Compound, Symmetry, Theory, Result
Sr5(BO3)3Br, "C2221, no. 20", DFT (r2SCAN), V_zz(Br) -4.06 ×10²¹ V/m²; EFG asymmetry parameter η at the Br site 0.03; magnitude of the Br quadrupole coupling constant 30.3 MHz; frequency of the uppermost Br NQR line 15.2 MHz
Sr2AgN, "Cmcm, no. 63", DFT (r2SCAN), minimum strontium–nitrogen bond distance d_min 2.56 Å; nearest-neighbour Ag–Ag distance 2.96 Å